{"formula": "interstitial H near the interface of amorphous La2O3 on amorphous SiO2", "case": "5.5 Å into the amorphous La2O3 from interface 1, bonded to 1 La + 1 O at charge +2, bonded to 4 La at charge -1", "xc": "DFT-HSE06", "remark": "one site in one model; includes a wider rearrangement of the stack; not converged with the cell's size; its depth differs with its charge; this method missed its lab check", "(+1/-1) charge transition level above the VBM of amorphous La2O3 [eV]": 3.31, "(+1/-1) charge transition level below the CBM of amorphous La2O3 [eV]": 1.41, "(+1/-1) charge transition level above the VBM of amorphous SiO2 [eV]": 5.46, "(+1/-1) charge transition level below the CBM of amorphous SiO2 [eV]": 2.01}